{"compound": "activated complex in the gas-phase protolytic reaction between Hf(CH3O)4 and CH3SH that yields Hf(CH3O)3(CH3S) and CH3OH", "system": "singlet path", "method": "ωB97X-D3(BJ)", "d(H–O) of the forming bond [Å]": 1.24, "Mayer bond order of the developing hydrogen–oxygen bond": 0.37}
{"compound": "reactant complex of the gas-phase protolysis MoO2(acac)2 + HN(CH3)2 → MoO2(N(CH3)2)(acac) + Hacac", "system": "singlet; Hacac: acetylacetone (enol), acac: acetylacetonate", "method": "ωB97X-D3(BJ)", "r_H–O (bond formed during the reaction) [Å]": 1.84, "H-O MBO (bond formed on reaction)": 0.09}